gas-phase dissociative ionization e⁻ + CHF=CH → CHF + CH⁺ + 2 e⁻, parent molecule: 2-fluorovinyl radical; r2SCAN-D4//ωB97X-D3(BJ) (remark: not checked against measurements); minimum energy thermochemically required for the reaction at 0 K 17.72 eV
gas-phase dissociative electron attachment e⁻ + GaMe(NiPr2) → GaMe + NiPr2⁻; ωB97M-V//ωB97X-D3(BJ) (remark: not checked against measurements); minimum energy thermochemically required for the reaction at 0 K 0.67 eV